Calculations on orthorhombic Cu$_2$TiS$_3$ (Cmc2$_1$, no. 36) with DFT-r2SCAN yield a nearest neighbours (Ti–S) of 2.25 Å and a nearest neighbours (Cu–S) of 2.27 Å.

With DFT-r2SCAN, we obtain for Sc10B2Br15 (P-1) a nearest neighbours (Sc–B) of 2.31 Å and a nearest neighbours (Sc–Br) of 2.66 Å.

With DFT-r2SCAN, we obtain for orthorhombic Sc$_4$GaSiO (Cmcm, no. 63) a nearest neighbours (Sc–O) of 2.08 Å, a nearest neighbours (Sc–Ga) of 2.81 Å and a nearest neighbours (Sc–Si) of 2.81 Å.

With r2SCAN+rVV10, we obtain for tetragonal ordered AuIn$_{0.5}$Ga$_{0.5}$Te$_2$ (I$\bar{4}$2m, no. 121) a nearest neighbours (Ga–Te) of 2.65 Å, a nearest neighbours (Au–Te) of 2.71 Å and a nearest neighbours (In–Te) of 2.84 Å.

With DFT-r2SCAN, we obtain for VPd6Al (P4/mmm) a nearest neighbours (Pd–Al) of 2.73 Å, a nearest neighbours (Pd–Pd) of 2.73 Å and a nearest neighbours (V–Pd) of 2.73 Å.

Calculations on ZrTaC (P3m1) with DFT-r2SCAN yield a nearest neighbours (Ta–C) of 2.19 Å and a nearest neighbours (Zr–C) of 2.30 Å.

With DFT-r2SCAN, we obtain for cubic EuPdSi (P2$_1$3, no. 198) a nearest neighbours (Pd–Si) of 2.33 Å and a nearest neighbours (Eu–Pd) of 3.22 Å.

Calculations on hexagonal Mn$_4$AuGeN$_2$ (P$\bar{6}$m2, no. 187) with DFT-r2SCAN yield a nearest neighbours (Mn–N) of 2.07 Å, a nearest neighbours (Mn–Ge) of 2.66 Å and a nearest neighbours (Mn–Au) of 2.80 Å.

With DFT-r2SCAN, we obtain for trigonal EuGa$_2$Si$_2$O$_8$ (P$\bar{3}$, no. 147) a nearest neighbours (Si–O) of 1.58 Å, a nearest neighbours (Ga–O) of 1.78 Å and a nearest neighbours (Eu–O) of 2.57 Å.

With r2SCAN+rVV10, we obtain for orthorhombic ordered Rb$_{0.25}$K$_{0.5}$Li$_{0.25}$I (Cmcm, no. 63) a nearest neighbours (Li–I) of 2.73 Å, a nearest neighbours (K–I) of 3.38 Å and a nearest neighbours (Rb–I) of 3.74 Å.

Calculations on orthorhombic WCrAl (Pnma, no. 62) with DFT-r2SCAN yield a nearest neighbours (Cr–Al) of 2.61 Å and a nearest neighbours (W–Cr) of 2.61 Å.

Calculations on monoclinic Sr$_3$GaIrO$_7$ (Cm, no. 8) with DFT-r2SCAN yield a nearest neighbours (Ir–O) of 1.91 Å, a nearest neighbours (Ga–O) of 1.92 Å and a nearest neighbours (Sr–O) of 2.35 Å.

Calculations on monoclinic BaCaAu (P2$_1$/c, no. 14) with DFT-r2SCAN yield a nearest neighbours (Ca–Au) of 2.96 Å and a nearest neighbours (Ba–Au) of 3.33 Å.

Calculations on monoclinic La$_3$PtIn (C2/m, no. 12) with DFT-r2SCAN yield a nearest neighbours (La–Pt) of 2.84 Å and a nearest neighbours (In–In) of 3.03 Å.

With r2SCAN+rVV10, we obtain for monoclinic Sr$_8$As$_2$N$_3$ (C2/m, no. 12) a nearest neighbours (Sr–N) of 2.57 Å and a nearest neighbours (Sr–As) of 3.10 Å.

With DFT-r2SCAN, we obtain for rhombohedral Ba$_2$Au$_6$GaSi$_2$ (R$\bar{3}$m, no. 166) a nearest neighbours (Au–Si) of 2.37 Å, a nearest neighbours (Si–Si) of 2.37 Å, a nearest neighbours (Au–Ga) of 2.57 Å and a nearest neighbours (Ba–Si) of 3.45 Å.

With r2SCAN+rVV10, we obtain for rhombohedral UOSeI (R3m, no. 160) a nearest neighbours (U–O) of 2.23 Å, a nearest neighbours (U–Se) of 2.87 Å and a nearest neighbours (O–I) of 3.16 Å.

Calculations on orthorhombic La$_3$P$_2$Se (Immm, no. 71) with r2SCAN+rVV10 yield a nearest neighbours (La–P) of 2.97 Å and a nearest neighbours (La–Se) of 3.03 Å.

With DFT-r2SCAN, we obtain for rhombohedral La$_2$Mg$_2$Ni$_{15}$ (R$\bar{3}$m, no. 166) a nearest neighbours (Ni–Ni) of 2.41 Å, a nearest neighbours (Mg–Mg) of 2.51 Å and a nearest neighbours (La–Ni) of 2.99 Å.

With r2SCAN+rVV10, we obtain for Y3AlSe2 (Immm) a nearest neighbours (Y–Se) of 2.88 Å and a nearest neighbours (Y–Al) of 2.93 Å.

With DFT-r2SCAN, we obtain for cubic Tl$_2$CeUO$_6$ (Fm$\bar{3}$m, no. 225) a nearest neighbours (U–O) of 2.09 Å, a nearest neighbours (Ce–O) of 2.26 Å and a nearest neighbours (Tl–O) of 3.08 Å.

Calculations on orthorhombic Rb$_2$CoBr$_4$ (Pnma, no. 62) with r2SCAN+U+rVV10 yield a nearest neighbours (Co–Br) of 2.39 Å and a nearest neighbours (Rb–Br) of 3.40 Å.

Calculations on tetragonal Sr$_2$MnPt$_4$Sn$_3$ (P$\bar{4}$m2, no. 115) with DFT-r2SCAN yield a nearest neighbours (Pt–Sn) of 2.64 Å, a nearest neighbours (Mn–Pt) of 2.66 Å and a nearest neighbours (Sr–Pt) of 3.48 Å.

With DFT-r2SCAN, we obtain for orthorhombic Y$_3$Cu$_3$Al$_8$ (Immm, no. 71) a nearest neighbours (Cu–Al) of 2.46 Å, a nearest neighbours (Y–Cu) of 3.08 Å and a nearest neighbours (Y–Al) of 3.09 Å.